Computed values

[PBEsol ΔSCF on HSE06 geometries] Si(110)–SiO2 interface, Si atom (bonded to 4 O at 1.57 to 1.74 Å; 2.4 Å from the defect's centre; 2.1 Å into the amorphous SiO2 from the interface) at interstitial H (charge +1; 3.0 Å into the amorphous SiO2 from the interface) in a stack (remark: atoms' shifts narrowly missed their lab check; one small model of the interface; the frozen core made Si's shifts 12% too large in test molecules): E_B(Si 2p, with defect) − E_B(Si 2p, same atom without defect) = 1.37 eV, initial-state component of the Si 2p CLS vs. the same atom in the defect-free cell = 1.43 eV, contribution of final-state screening to the silicon 2p XPS shift compared with the same atom without the defect = -0.06 eV
[r2SCAN ΔSCF] Si-I, Ge substitutional adjacent to a N substitutional (Ge_Si–N_Si), charge -1, atom: Si with 1 N at 1.83 Å and 3 Si at 2.35 to 2.43 Å, 1.8 Å from the defect (remark: such values missed their lab check; one k-point can split like atoms by about 0.3 eV; the frozen core may make Si's shifts 10 to 20% too large): E_B(Si 2p) − E_B(Si 2p, perfect crystal) = 0.65 eV, Si 2p BE shift due to initial-state effects, relative to the perfect lattice = 0.59 eV, core-hole screening component of the silicon 2p XPS chemical shift vs. the defect-free crystal = 0.06 eV
[r2SCAN ΔSCF on HSE06 geometries] layer of SiO2 on top of Si3N4, Si atom (bonded to 4 N at 1.69 to 2.03 Å; 2.9 Å from the defect's centre; 5.2 Å into the amorphous Si3N4 from the interface) at an N vacancy (charge +1; 5.8 Å into the amorphous Si3N4 from the interface) in a stack (remark: atoms' shifts narrowly missed their lab check; one small model of the interface; atoms move off their sites; the frozen core made Si's shifts 12% too large in test molecules): E_B − ⟨E_B⟩ for Si 2p (average taken inside the amorphous Si3N4 without the defect) = 1.13 eV
[PBEsol ΔSCF on HSE06 geometries] SiO2 on Si0.75Ge0.25(001) pseudomorphic to Si, Si atom (bonded to 2 O at 1.63 to 1.83 Å and 2 Si at 2.36 to 2.37 Å; 2.4 Å from the defect's centre; 0.7 Å into the Si0.75Ge0.25 from the interface) at interstitial H (charge +1; 1.0 Å into the amorphous SiO2 from the interface) in a stack (remark: atoms' shifts narrowly missed their lab check; one small model of the interface; the alloy is an ordered stand-in; the frozen core made Si's shifts 12% too large in test molecules): Si 2p binding energy shift referenced to the average in the interior of defect-free Si0.75Ge0.25 = 2.54 eV, silicon 2p chemical shift excluding final-state screening, referred to the average photoemission line inside the Si0.75Ge0.25 without the defect = 2.07 eV, final-state contribution to the Si 2p binding-energy shift relative to the mean line inside defect-free Si0.75Ge0.25 = 0.47 eV